C at a Σ = 19 (116)[1-10] symmetric tilt GB in body-centred cubic Mo, one solute atom per 0.61 nm² | RPBE (remark: only its sign in r2SCAN was checked against measurements) | Rice-Wang embrittlement energy per solute atom, signed negative for embrittlers and positive for cohesion enhancers, solute at its lowest-energy site on either fracture surface: -0.21 eV
the gas-phase reaction Al(hfac)3 + H2O → Al(OH)(hfac)2 + Hhfac, hfac: hexafluoroacetylacetonato | PBE0-D3(BJ) | magnitude of the imaginary frequency at the transition state: 482 cm⁻¹ | breaking O-H bond length in the transition state: 1.394 angstrom | breaking Al-O bond length in the transition state: 2.244 angstrom | forming O-H bond length in the transition state: 1.096 angstrom | forming Al-O bond length in the transition state: 1.787 angstrom
the (40-43) twin boundary in WC-type WC | LAK + Landauer transport (remark: the same calculation in r2SCAN missed its lab check on pure metals' clean boundaries) | area-specific resistance: 7.00 fΩ m² | electron reflection coefficient R (mean): 59.4 % | area-normalised Landauer conductance, G/A: 0.08486 ×10¹⁵ S/m²
brookite-type TiO₂ in which germanium replaces 3 of the titanium atoms in 8 formula units, one quasi-random cell, stress-free | LDA (remark: the same calculation in r2SCAN+rVV10 missed its lab check; these methods wrongly put other TiO2 phases below rutile; the brookite cell's phonons weren't tested) | total energy referenced to the rutile polymorph: 18.8 meV per formula unit
threefold-coordinated Si atom with one dangling bond and three O neighbours, near the interface between SiO₂ and Si₀.₇₅Ge₀.₂₅(001) strained to the Si lattice, 3.6 Å into the amorphous SiO2 from interface 2, total charge 0, reaction: Si-F + H2O → Si-OH + HF | r2SCAN + harmonic transition-state theory (remark: one path at one site in one model; the products have a lower arrangement; only H's modes are counted; no tunnelling; not checked against measurements) | factor by which the reverse reaction is faster with hydrogen than with deuterium at 125 °C: 3.0 | factor by which the reverse reaction is faster with hydrogen than with deuterium at 400 °C: 2.1
slab of Si₀.₅Ge₀.₅(100)-(2×1) with each dimer atom capped by a single H and HF subsequently added at an areal density of 0.8 nm⁻², recoil ejection of GeH2 from the surface, kick along the outward normal to the group GeH2 as a whole, which has 1 Ge-Si and 1 Ge-Ge bonds to the surface and whose Ge lies 1.38 Å below the highest atom, 1.22 nm² cell at 0 K | RPBE on r2SCAN geometries (remark: not checked against measurements) | rigid separation energy of neutral GeH₂ from the surface (no atoms relaxed): 3.50 eV
rutile TiO2 with 2 Al for Ti and 1 O vacancy in 16 formula units, lowest arrangement found, (110) film at +2% biaxial strain, space group Cm, the ideal rutile cell's axes a ≤ b, single domain at 0 K and fixed strain | r2SCAN+rVV10 with PBEsol's Born charges and ε∞ (remark: this method missed its lab check; the rutile cell can't hold a distortion that may lower it; for one orientation of the dopants; the cell is polar, so this may be a frozen ferroelectric's response; undoped rutile TiO2 comes out much too soft) | relative permittivity normal to the film between −1 and +1 MV/cm: 51.6 | out-of-plane induced polarization at 1 MV/cm (stiffer sense): 4.46 μC/cm2 | electrostatic energy density stored at 1 MV/cm in the dielectrically stiffer direction along the film normal: 2.21 J/cm³
orthorhombic SrAuIn [Pnma], r2SCAN structure, axes b < a < c | LAK | Sharvin conductance per unit area through the (001) plane: 0.279 ×10¹⁵ S/m² | Sharvin conductance per unit area through the (100) plane: 0.219 ×10¹⁵ S/m² | Sharvin conductance per unit area through the (010) plane: 0.294 ×10¹⁵ S/m² | Sharvin conductance per unit area through the (110) plane: 0.280 ×10¹⁵ S/m² | Sharvin conductance per unit area through the (101) plane: 0.257 ×10¹⁵ S/m² | Sharvin conductance per unit area through the (011) plane: 0.301 ×10¹⁵ S/m²
an N dangling bond (backed by three Ga) near the interface of Al2O3 on GaN(0001), 1.1 Å into the GaN from interface 2, the N face, (000-1), of GaN against Al2O3, total charge +1, reaction: among the atoms of N-H + H on an anion, a step that breaks N-H and O-H and forms N-H, Al-O and O-H | HSE06 (remark: one path at one site in one model; not checked against measurements) | energy of the final state with respect to the bare neutral dangling bond, a free H₂ molecule and a hole at the GaN valence band maximum: -4.88 eV
α-quartz SiO₂ [P3₂21], B–P complex (B_Si–P_Si), charge 0, C1 symmetry, local vibrational mode: the 5th highest of 6, in a phonon gap | r2SCAN | fractional contribution of a nearby silicon atom to the kinetic energy of the mode (3rd highest of 3 such contributions): 0.02
RuAl(110) (clean surface), Cl atom (bonded to Si; one of 2 alike) of intact adsorbed SiCl2, coverage 1.00 per nm² | PBEsol ΔSCF on r2SCAN+rVV10 geometries (remark: its lab check passed, but had no case like this; at best metastable, as a reacted form is lower) | Cl 2p3/2 core-level binding energy relative to E_F (calibrated against one experimental peak): 198.46 eV
the gas-phase dissociative ionization e⁻ + Ru(PF3)4 → Ru(PF3)3⁺ + PF3 + 2 e⁻ | r2SCAN-D4//ωB97X-D3(BJ) (remark: not checked against measurements) | thermochemical threshold at 0 K: 9.31 eV
gaseous GaMe3(PH3), name: trimethyl(phosphine)gallium | PBE0-D3(BJ)//ωB97X-D3(BJ) (remark: not checked against measurements; the ion is at best metastable) | anion VDE: 0.97 eV
amorphous In-Ga oxide (In:Ga = 1:5), Ga atom (bonded to 6 O at 1.85 to 2.31 Å), defect-free, quenched sample 2 | HSE06 on r2SCAN geometries (remark: such values missed their lab check; a learned potential made the glass) | quadrupole interaction constant C_Q of the ⁷¹Ga nucleus: 27.9 MHz
monoclinic HfO₂, Al–vacancy complex (Al_Hf–V_O), charge 0, spin 1/2, on the O site with 3 Hf at a mean 2.08 Å, about C1 symmetry, nucleus: O with 1 Al at 1.84 Å and 2 Hf at 2.04 to 2.14 Å, 4.02 Å from the atom with the most spin | PBEsol on HSE06 geometries | ¹⁷O isotropic hyperfine coupling constant: -12.5 MHz | anisotropic ¹⁷O hyperfine coupling constant b (A∥ = a + 2b): -1.25 MHz | oxygen-17 quadrupole coupling constant (QCC): -1.24 MHz | integrated spin magnetization in the atom's Voronoi volume: 0.026 electrons
am-InGaZnO₄ with a surface OH concentration of 6.9 per nm², surface Zn atom (bonded to 4 O; 2.6 Å below the adsorbate-free surface's top heavy atom) beside the adsorbed product of the step O-H* + O-HfCl3* → (O)2HfCl2* + HCl (earlier: HfCl4 binds at O-H and loses Cl as HCl), coverage 0.86 per nm² | r2SCAN+rVV10 (remark: one small patch, and a learned potential made the glass; the surface is metastable, as it has a lower form; the product may have lower forms) | shortest Zn-O bond distance: 1.89 angstrom | maximum bond distance r_max(Zn–O): 2.02 angstrom
Ta in place of Li at the 180° domain wall on (11-20) in R3c LiTaO3, the Y wall, charge +4, defect at (0.25, 0.25, 0.25) of the non-polar parent's rhombohedral cell, one defect per 81 Å² of wall | HSE06 on r2SCAN+rVV10 geometries (remark: not checked against measurements) | domain-wall propagation barrier in the absence of the defect, at equal wall area: 0.099 eV
the aqueous cleavage of the Si-O bond of Si(OSiH3)2(NH2)-OSiH3 (a cluster model of silicon oxynitride) by F⁻, 3 further explicit waters, etchant at 1 mol/L, an alternative to the lowest path found, associative path | PBE0-D3(BJ)/SMD//B3LYP-D4 (remark: this method missed its lab check) | ΔG‡(25 °C, largest rise from reactants or any earlier minimum): 86.6 kJ/mol
aqueous Ge-H hydrolysis of the SiGe model cluster GeH(SiH₃)F-H by H2O, 3 further explicit waters, in pure water, associative path | PBE0-D3(BJ)/SMD//B3LYP-D4 (remark: this method missed its lab check; ωB97M-V's barriers for Ge and SiGe are far above those from measured etch rates) | ΔG‡(25 °C, largest rise from reactants or any earlier minimum): 123.9 kJ/mol | log10(k_Eyring/s⁻¹) per bond at 25 °C in pure water: -8.9
clean (100)-oriented TiN surface, reaction Ru(EtCp)2 → C14H17Ru* + H* (by C-H scission, on the surface's metal atoms; Ru(EtCp)2 = bis(ethylcyclopentadienyl)ruthenium) at a full inhibitor layer of N,N-dimethylaniline (bound by PhNMe2 → C8H10N* + ½ H2; 2.2 per nm²), 1.78 nm² cell, gas at 10 Pa | transition-state theory on rev-vdW-DF2//r2SCAN+rVV10 (remark: not checked against measurements; a higher saddle may lie on the way; its electronic state is in doubt; with estimated vibrations) | activation energy of the reaction from the adsorbed state, from the local Arrhenius slope at 250 °C: 3.09 eV | log10 of the first-order rate constant for reaction of the adsorbed species, in s⁻¹, at 250 °C: -16.3
beta-Si₃N₄ [P6₃/m], Si self-interstitial (Siᵢ), charge +2, atom: Si with 4 N at 2.06 to 2.52 Å and 1 Si at 2.62 Å, part of the defect | r2SCAN | ground-state partial charge on silicon from Bader analysis: 1.30 e | shift in the QTAIM atomic charge of Si from its value in the defect-free crystal: -1.78 e
gas-phase dissociation SnMe3(OH)⁺ → SnMe2(OH) + CH3⁺ | ωB97M-V//ωB97X-D3(BJ) (remark: not checked against measurements) | D(0 K): 3.82 eV
Ge dissolved interstitially in amorphous silicon nitride SiN:H with 20% H, Fermi level at mid-gap | DD-PBE0 on r2SCAN geometries (remark: not checked against measurements; the glass is a bond-switching model; no lower charge was tried; the guest binds to a flaw of the glass in some cells) | most stable charge state: 0.00 e
fluorosilicate glass (SiOF) with 7 atomic percent fluorine (model composition Si₃₆F₈O₆₈), one triplet O2 molecule, at one cell's bottleneck, in a ring of 7 Si and 7 O atoms, centred 2.06 Å from the nearest atom of the undisturbed glass, closest contact O to O 2.57 Å | r2SCAN+rVV10 (remark: the glass is a bond-switching model; the search can miss sites where the gas takes an electron or reacts) | jump length across the barrier: 5.5 angstrom | maximum net host-atom displacement Δr_max for the jump: 0.4 angstrom | saddle-point energy of that single hop relative to its higher-energy endpoint (lower-precision settings): 0.25 eV | energy barrier for that single jump from its lower-energy side at coarser settings: 0.67 eV
gaseous FeOBr2, name: dibromooxoiron | ωB97M-V//ωB97X-D3(BJ) (remark: spin-contaminated) | weight of O-centered 2p orbitals in the vertical-ionization hole orbital: 73 % | weight of Br-centered 4p orbitals in the vertical-ionization hole orbital: 15 % | weight of Fe-centered 3d orbitals in the vertical-ionization hole orbital: 12 % | r_rms of the orbital vacated on vertical ionisation: 1.5 angstrom
non-crystalline In–Ga–Zn oxide with [In]:[Ga]:[Zn] = 3:2:1, O atom (bonded to 3 In; 2.53 Å from the defect) at an O vacancy (charge +2; the missing O was bonded to 4 In; nearest metals In at 2.4 Å, In at 2.6 Å, In at 2.6 Å, In at 2.7 Å and Ga at 3.8 Å) | LAK on r2SCAN geometries (remark: such values missed their lab check; a learned potential made the glass) | C_Q(¹⁷O): 6.48 MHz
an O vacancy near the interface of amorphous Al2O3 on amorphous InGa3Zn2O8, 1.9 Å into the amorphous Al2O3 from interface 2, at a site bonded to 2 Al, Fermi level at the VBM of amorphous InGa3Zn2O8, against O2 molecules | r2SCAN (remark: one site in one model; not checked against measurements) | formation energy of the defect with charge q = +1: 3.62 eV
MnP-type NiSi [Pnma], Hf on Ni's site | RPBE (remark: not checked against measurements) | Ω_rel: 15.9 Å^3 | rate of change of formation energy with (001) in-plane biaxial tensile strain: -134 meV/% | slope of defect formation energy vs. axial tensile strain, uniaxial stress in the [100] direction: -44 meV/%
isolated Ir adatom at an Ta-alloyed A-type step edge on Ir(111) (Ta in alternate edge sites) | transition-state theory on PBEsol with r2SCAN+rVV10's prefactor (remark: the same calculation in r2SCAN+rVV10 missed its lab check on barriers; the added element's arrangement is assumed; the prefactor is assumed, and may be tenfold off) | k_ex,down per path (T = 25 °C): 1300 s⁻¹ | k_ex,down per path (T = 100 °C): 94000 s⁻¹ | k_ex,down per path (T = 250 °C): 1.2e+07 s⁻¹ | k_ex,down per path (T = 400 °C): 1.9e+08 s⁻¹
B-Ta₂O₅, O-site P (P_O), on the 8f site with 2 Ta neighbours at a mean 1.92 Å | DD-RSH-CAM | d_NN(P–Ta) at q = -1: 2.23 angstrom | magnitude of the P displacement from its lattice site for defect charge -1: 0.86 angstrom
electron-impact cracking of FeOF gas to FeO⁺ + F + 2e⁻ | B2GP-PLYP-D3(BJ)//ωB97X-D3(BJ) (remark: not checked against measurements; a ground state's spin is unsure) | thermochemical threshold at 0 K: 13.54 eV
gas-phase ion-pair formation e⁻ + 4-ClC6H4NH2 → C6H5ClN⁺ (SMILES [NH]c1ccc(Cl)cc1) + H⁻ + e⁻, parent molecule: 4-chloroaniline | PBE0-D3(BJ)//ωB97X-D3(BJ) (remark: not checked against measurements) | thermochemical threshold at 0 K: 11.11 eV